{"compound": "Sr2Pd4AuGa3", "space_group": "P-4m2, No. 115", "system": "Zn dopant on a Ga site (5-fold site), doped with 16.7% zinc", "method": "r²SCAN", "lattice parameter a [Å]": 4.355, "unit-cell parameter c [Å]": 10.64, "avg. dopant–NN distance (5 neighbors) [Å]": 2.575, "relative change in volume per atom [%]": -0.293}
{"compound": "AgInSbS4", "space_group": "Imma, No. 74", "system": "Br dopant on a S site (next to 1 Ag, 1 In and 2 Sb), 1/16 substitution", "method": "r²SCAN", "lattice parameter a [Å]": 7.718, "length of lattice vector b [Å]": 7.693, "unit-cell parameter c [Å]": 11.18, "avg. dopant–NN distance (4 neighbors) [Å]": 2.961, "relative change in volume per atom [%]": 2.160}